DFT results

Al5 Ga1 Ni2 Ru4 [I4/mmm, #139]
functional: PET-OMat-S (machine-learned potential)
shear modulus (Hill average): 94.25 GPa
Young's modulus (Hill average): 240.4 GPa
highest zone-centre vibration of the computed cell: 342.3 cm⁻¹
energy of mixing from Ru2NiAl3 and Ru2NiGa3 in the P4/mmm structure: 3.865 meV/atom
Poisson's ratio (Hill average): 0.275
longitudinal speed of sound in a polycrystal: 6.308 km/s

Sc3Si5 [P-62m]
functional: MACE-MPA-0 (machine-learned potential)
shear modulus (Hill average): 64.61 GPa
Young's modulus (Hill average): 157.0 GPa
elastic constant C11: 164.8 GPa
elastic constant C12: 60.09 GPa
elastic constant C13: 50.46 GPa
elastic constant C33: 176.0 GPa

Al5 Nb1 Ru1 Ti1 [P4/mmm, #123]
functional: PET-OMat-S (machine-learned potential)
shear modulus (Hill average): 63.23 GPa
Young's modulus (Hill average): 161.7 GPa
elastic constant C11: 183.7 GPa
elastic constant C12: 125.5 GPa
elastic constant C13: 68.68 GPa
elastic constant C33: 206.7 GPa

In5Ge [Cmmm]
functional: MACE-MPA-0 (machine-learned potential)
remark: doubtful: it relaxed to a cell whose proportions differ from the given one's by over 8%
shear modulus (Hill average): 4.00 GPa
Young's modulus (Hill average): 11.57 GPa
Poisson's ratio (Hill average): 0.447
longitudinal speed of sound in a polycrystal: 2.457 km/s
transverse speed of sound in a polycrystal: 0.760 km/s
elastic Debye temperature: 87.14 K